Q: What does HSE06-D3(BJ)//r2SCAN+rVV10 give for the reaction GeH3CH3(g) → GeH2CH3* + H* (dissociative adsorption; GeH2CH3 goes to the Si rest atom and H to the Si adatom) at an adatom and the nearest rest atom (bare Si and bare Si) on clean Si(111)-2x2, adatom model (in-plane supercell area 1.54 nm²) (remark: r2SCAN+rVV10 missed its lab check on barriers)?
A: The energy barrier measured from the adsorbed state is 0.77 eV, the E_TS − E(separated reactants) is 0.30 eV, the backward reaction barrier is 2.66 eV and the energetic span of the reaction path (largest rise from any state to a later one) is 0.77 eV.

Task: estimate the HSE06-D3(BJ)//r2SCAN+rVV10 with a CCSD(T) cluster correction result for the reaction O-GeCl3* + NH3 → O-GeCl2(NH2)* + HCl (co-reactant's ligand exchange; following O-H* + GeCl4 → O-GeCl3* + HCl; the grafted Ge is bonded to one O of the surface) on α-cristobalite SiO2(101) with a single-silanol surface concentration of 4.9 × 10¹⁴ cm⁻² (A_cell = 1.63 nm²) (remark: r2SCAN+rVV10 missed its lab check on barriers).
Answer: reaction barrier with respect to the adsorbed initial state 0.86 eV, barrier height measured from the separated reactants 0.14 eV, activation barrier for the reverse reaction, starting from the adsorbed products 0.38 eV and effective barrier with desorption included (largest climb from any state to a later one along the reaction path) 0.88 eV

Task: estimate the r2SCAN+rVV10 result for the etch step (*Ge)2(*GeH)Ge(OH) + H2O(g) + H2O(g) → (*Ge)(*GeH)Ge(OH)2 + *GeH + H2O(g) (H2O breaking the Ge-Ge back bond, with a second H2O as the proton's relay) on OH/H-terminated Ge(100)-(2×1) (one of each per dimer, all OH on one side of the row) (reacting Ge with initial Ge–O 1.80 Å and Ge–Ge 2.44, 2.45, 2.52 Å, 2.45 Å bond cleaved, 1.28 nm² supercell) (remark: this method missed its lab check on barriers).
Answer: activation energy E_a with respect to the adsorbed reactant state 1.92 eV, energy of the transition state with respect to the infinitely separated reactants 0.47 eV and E_a,rev (from adsorbed products) 0.85 eV

Task: estimate the HSE06-D3(BJ)//r2SCAN+rVV10 result for the etch step (*N)2(*NH)Si(NH2) + HI(g) → (*N)2(*NH)SiI + NH3(g) (HI replacing NH2) on β-Si3N4(0001) with 6.0 NH2 and 6.0 NH per nm² (1.50 nm² cell) (remark: r2SCAN+rVV10 missed its lab check on barriers; a higher saddle may lie on the way; the saddle covers only a later part of the step; the saddle may be that of another motion).
Answer: energy barrier from the adsorbed state 2.04 eV

Task: estimate the r2SCAN+rVV10 result for the reaction H(g) + Cl* → HCl(g) (abstraction by a radical) at a surface Sn atom next to Ge on Cl-covered Ge(001)-2×1 (2.56 nm² cell) (remark: this method missed its lab check on barriers).
Answer: energy barrier measured from the adsorbed state 0.05 eV, E_TS − E(separated reactants) -0.02 eV, ΔE‡_rev (referenced to an intermediate) 1.40 eV and overall reaction barrier, maximum energy rise from any state to a subsequent state, including product desorption 0.29 eV